First-principles data

1. bare silicon (001) wafer surface, 2×1 reconstructed, reaction Si3H8(g) → Si3H7* + H* (dissociative adsorption) at the two atoms of one dimer (bare Si and bare Si), 2.36 nm² cell: RPBE//r2SCAN+rVV10 (remark: not checked against measurements) binding energy before reaction (negative if bound) 0.19 eV, product energy referenced to the separated reactants -1.66 eV
2. α-cristobalite SiO2(101) with 4.9 single silanols per nm², reaction O-SiMe3* + NH2 → O-SiMe2(CH2)* + NH3 (hydrogen abstraction by a radical; following O-H* + SiMe3(NMe2) → O-SiMe3* + HNMe2; the grafted Si is bonded to one O of the surface), 1.63 nm² cell: RPBE//r2SCAN+rVV10 (remark: not checked against measurements) binding energy before reaction (negative if bound) -0.14 eV, energy of the separated products relative to the separated reactants -0.36 eV, reaction energy to the adsorbed product state, referenced to the separated reactants, before desorption -0.34 eV, desorption energy of the gas-phase product -0.03 eV